First-principles data

- CaPd$_2$P$_2$ in I4/mmm: r2SCAN interband ε$_2$ at 3 eV 6.6, interband ε$_2$ at 5 eV 6.5
- SrPtAgAl$_5$ in Imm2: r2SCAN interband ε$_2$ at 3 eV 15, interband ε$_2$ at 5 eV 4.8
- Ag$_6$InO$_8$Cl in Fm$\bar{3}$m: r2SCAN interband ε$_2$ at 3 eV 5.1, interband ε$_2$ at 5 eV 3.2
- Ti$_8$C$_3$ON$_3$ in R$\bar{3}$m: r2SCAN interband ε$_2$ at 0.5 eV 49, interband ε$_2$ at 0.75 eV 44, interband ε$_2$ at 1 eV 31, interband ε$_2$ at 1.25 eV 25, interband ε$_2$ at 1.5 eV 22, interband ε$_2$ at 2 eV 13
- CaLaBi in I4/mmm: r2SCAN+rVV10 interband ε$_2$ at 0.5 eV 6.2, interband ε$_2$ at 0.75 eV 12, interband ε$_2$ at 1 eV 13, interband ε$_2$ at 1.25 eV 14, interband ε$_2$ at 1.5 eV 11, interband ε$_2$ at 2 eV 6.6
- Mn3Ir in Pmmn: r2SCAN interband ε$_2$ at 3 eV 20, interband ε$_2$ at 5 eV 10
- Pt$_5$GaSi in P4/mmm: r2SCAN interband ε$_2$ at 0.5 eV 39, interband ε$_2$ at 0.75 eV 23, interband ε$_2$ at 1 eV 20, interband ε$_2$ at 1.25 eV 27, interband ε$_2$ at 1.5 eV 43, interband ε$_2$ at 2 eV 28
- TiW in Pmmn: r2SCAN interband ε$_2$ at 0.5 eV 75, interband ε$_2$ at 0.75 eV 60, interband ε$_2$ at 1 eV 40, interband ε$_2$ at 1.25 eV 30, interband ε$_2$ at 1.5 eV 30, interband ε$_2$ at 2 eV 23
- CaRhSi in P2$_1$/c: r2SCAN interband ε$_2$ at 0.5 eV 50, interband ε$_2$ at 0.75 eV 40, interband ε$_2$ at 1 eV 36, interband ε$_2$ at 1.25 eV 23, interband ε$_2$ at 1.5 eV 18, interband ε$_2$ at 2 eV 15
- Mn$_3$GeC in I4/mcm: r2SCAN interband ε$_2$ at 0.5 eV 48, interband ε$_2$ at 0.75 eV 40, interband ε$_2$ at 1 eV 37, interband ε$_2$ at 1.25 eV 37, interband ε$_2$ at 1.5 eV 29, interband ε$_2$ at 2 eV 22
- Sc$_4$Co$_3$Ni in P4/mmm: r2SCAN interband ε$_2$ at 3 eV 16, interband ε$_2$ at 5 eV 9.2
- Ba$_4$Cu$_3$In in Pmm2: r2SCAN interband ε$_2$ at 3 eV 7.6, interband ε$_2$ at 5 eV 3.3
- Zr$_3$Ir$_2$CuAl$_3$ in P$\bar{6}$2m: r2SCAN interband ε$_2$ at 0.5 eV 15, interband ε$_2$ at 0.75 eV 36, interband ε$_2$ at 1 eV 41, interband ε$_2$ at 1.25 eV 39, interband ε$_2$ at 1.5 eV 38, interband ε$_2$ at 2 eV 24
- Ta$_2$CuP in P2$_1$/m: r2SCAN interband ε$_2$ at 3 eV 17, interband ε$_2$ at 5 eV 11
- HoCoC2 in Amm2: r2SCAN interband ε$_2$ at 0.5 eV 10, interband ε$_2$ at 0.75 eV 23, interband ε$_2$ at 1 eV 15, interband ε$_2$ at 1.25 eV 15, interband ε$_2$ at 1.5 eV 12, interband ε$_2$ at 2 eV 12
- NbV$_2$S in Cmcm: r2SCAN interband ε$_2$ at 3 eV 20, interband ε$_2$ at 5 eV 10
- BaMg2Ag3 in Cmcm: r2SCAN interband ε$_2$ at 0.5 eV 88, interband ε$_2$ at 0.75 eV 66, interband ε$_2$ at 1 eV 40, interband ε$_2$ at 1.25 eV 34, interband ε$_2$ at 1.5 eV 21, interband ε$_2$ at 2 eV 10
- ScAgZnSn in Pmmm: r2SCAN interband ε$_2$ at 0.5 eV 34, interband ε$_2$ at 0.75 eV 30, interband ε$_2$ at 1 eV 25, interband ε$_2$ at 1.25 eV 19, interband ε$_2$ at 1.5 eV 17, interband ε$_2$ at 2 eV 19
- BiCoPdO6 in P-31c: r2SCAN+U interband ε$_2$ at 3 eV 6.3, interband ε$_2$ at 5 eV 9.2
- HfCo$_4$Pd in F$\bar{4}$3m: r2SCAN interband ε$_2$ at 3 eV 17, interband ε$_2$ at 5 eV 9.4
- Ti$_4$PdZn$_5$ in P4/mmm: r2SCAN interband ε$_2$ at 0.5 eV 49, interband ε$_2$ at 0.75 eV 48, interband ε$_2$ at 1 eV 46, interband ε$_2$ at 1.25 eV 34, interband ε$_2$ at 1.5 eV 29, interband ε$_2$ at 2 eV 20
- Ag$_4$Au$_2$Ga in Cmmm: r2SCAN interband ε$_2$ at 3 eV 5.5, interband ε$_2$ at 5 eV 3.9
- Ni2RuZnC in P4/mmm: r2SCAN interband ε$_2$ at 0.5 eV 83, interband ε$_2$ at 0.75 eV 34, interband ε$_2$ at 1 eV 23, interband ε$_2$ at 1.25 eV 39, interband ε$_2$ at 1.5 eV 32, interband ε$_2$ at 2 eV 24
- FeIr3 in P4/mmm: r2SCAN interband ε$_2$ at 0.5 eV 165, interband ε$_2$ at 0.75 eV 104, interband ε$_2$ at 1 eV 82, interband ε$_2$ at 1.25 eV 68, interband ε$_2$ at 1.5 eV 54, interband ε$_2$ at 2 eV 37